First-principles data

[r²SCAN] Cu_i in amorphous HfO2, q = +1, average of the lowest-energy sites of the cells (remark: this method missed its lab check; a learned potential made the glass): nearest-neighbor distance of Cu = 1.88 Å